DFT results

Formula  Space group  Case  Functional  Remark  Result
CoAl2  -  slab model of the (001) surface, about 8 Å thick, with Ru for the outermost Al  PBE  -  D(E) averaged from about 0.2 eV below to about 0.2 eV above EF 1.172 states/eV per atom; spin polarization around the Fermi energy -25.53 %; largest atomic spin magnetic moment 1.375 μ_B
costibite (CoSbS)  -  (010) facet, 9.6 Å film  PBEsol  doubtful  D(E) averaged from about 0.2 eV below to about 0.2 eV above EF 0.317 states/eV per atom
PtNiAl2  P21  -  r²SCAN  doubtful  D(E) averaged from about 0.2 eV below to about 0.2 eV above EF 0.205 states/eV per atom
NbWO4 (100) surface  I-4m2  8.0 Å film  optB86b-vdW  -  D(E) averaged from about 0.2 eV below to about 0.2 eV above EF 0.256 states/eV per atom
CoNiB2  Amm2  (010) surface, 5.7 Å film  PBE  -  D(E) averaged from about 0.2 eV below to about 0.2 eV above EF 0.666 states/eV per atom
HfVSe4  C2/m  2D sheet, 2 layers  PBE+D3(BJ)  -  D(E) averaged from about 0.2 eV below to about 0.2 eV above EF 0.445 states/eV per atom; spin polarization around the Fermi energy 75.60 %; largest atomic spin magnetic moment 1.215 μ_B
L12 PdAu3  -  -  PBEsol  doubtful  D(E) averaged from about 0.2 eV below to about 0.2 eV above EF 0.317 states/eV per atom; average Fermi velocity 8.362 10⁵ m/s
cubic PdSe2 (111) surface  -  3.7 Å film  PBE  -  D(E) averaged from about 0.2 eV below to about 0.2 eV above EF 0.565 states/eV per atom
C11b Hf2Cu (110) surface  -  4.4 Å film  PBE  -  D(E) averaged from about 0.2 eV below to about 0.2 eV above EF 1.345 states/eV per atom
FeAl (110) surface  Pm-3m  4.0 Å film  PBEsol  doubtful  D(E) averaged from about 0.2 eV below to about 0.2 eV above EF 0.932 states/eV per atom
NiO  Fm-3m  (001) surface, 6.1 Å film  PBEsol  doubtful  D(E) averaged from about 0.2 eV below to about 0.2 eV above EF 0.954 states/eV per atom
NiFe  P-6m2  (11-20) surface, 6.2 Å film  r²SCAN  -  D(E) averaged from about 0.2 eV below to about 0.2 eV above EF 0.666 states/eV per atom; largest atomic spin magnetic moment 3.170 μ_B
CrMoCN (11-20) surface  P-6m2  5.5 Å film  PBE  doubtful  D(E) averaged from about 0.2 eV below to about 0.2 eV above EF 0.865 states/eV per atom
3R-NbS2  R3m  2D sheet, 1 layer  rev-vdW-DF2  -  D(E) averaged from about 0.2 eV below to about 0.2 eV above EF 0.928 states/eV per atom
IrRh2  P-3m1  (11-20) surface, 5.4 Å film  PBE  -  D(E) averaged from about 0.2 eV below to about 0.2 eV above EF 2.114 states/eV per atom
TiNbO4  I-4m2  (100) surface, 3.9 Å film  PBEsol  -  D(E) averaged from about 0.2 eV below to about 0.2 eV above EF 0.383 states/eV per atom
NiZnSn2 (11-20) surface  P-3m1  6.2 Å film  LDA  -  D(E) averaged from about 0.2 eV below to about 0.2 eV above EF 0.591 states/eV per atom
TaNbC  P3m1  -  PBE  -  D(E) averaged from about 0.2 eV below to about 0.2 eV above EF 0.281 states/eV per atom
Y2AlSnGe2  -  slab model of the (100) surface, about 10 Å thick (on the ordered crystal's own axes)  r²SCAN  -  D(E) averaged from about 0.2 eV below to about 0.2 eV above EF 0.415 states/eV per atom
ZrTaS2Se2  Pm  2D sheet, 2 layers  rev-vdW-DF2  doubtful  D(E) averaged from about 0.2 eV below to about 0.2 eV above EF 0.404 states/eV per atom
TiSiGe  F222  -  PBEsol  -  D(E) averaged from about 0.2 eV below to about 0.2 eV above EF 0.365 states/eV per atom
Ba3Al2Si2 (100) surface  Immm  4.3 Å film  PBEsol  -  D(E) averaged from about 0.2 eV below to about 0.2 eV above EF 1.064 states/eV per atom
Pt2Ni  P-3m1  -  PBE  -  D(E) averaged from about 0.2 eV below to about 0.2 eV above EF 1.452 states/eV per atom; average Fermi velocity 3.488 10⁵ m/s; spin polarization around the Fermi energy -46.23 %; largest atomic spin magnetic moment 0.845 μ_B
MgBi  -  slab model of the (11-20) surface, about 9 Å thick, with Zn for the outermost Mg  PBEsol  -  D(E) averaged from about 0.2 eV below to about 0.2 eV above EF 0.319 states/eV per atom